Simulation summary

Sc3GaN4 (space group R-3m) by PET-MAD-S 1.6 (machine-learned potential) -> volume 11 Å³ per atom
PdNiSi (space group P3m1), +1% [1-100] uniaxial strain by DFT-PBEsol -> volume 13 Å³ per atom
antifluorite sodium monosulfide (space group Fm-3m), +1.6% isotropic strain within the (001) plane by HSE06@PBE -> calculated smallest direct gap 3.275 eV
ordered Al0.5Ga0.5BN2 (space group Amm2), +2% strain along the [001] axis, no transverse cell relaxation by HSE06@PBE -> calculated smallest direct gap 4.624 eV